Simulation summary

compound  symmetry  system  functional  result
ScCo8  I4/mmm, no. 139  -  r²SCAN with spin–orbit coupling  MAE per unit volume -0.24 MJ/m³; magnetocrystalline anisotropy energy -0.019 meV per magnetic atom
RbMgAuS2  Cmme, no. 67  197Au Mössbauer spectroscopy  r²SCAN+rVV10  Au quadrupole splitting -5.90 mm/s; Vzz(Au) -53.2 ×10²¹ V/m²; EFG asymmetry (Au) 0.52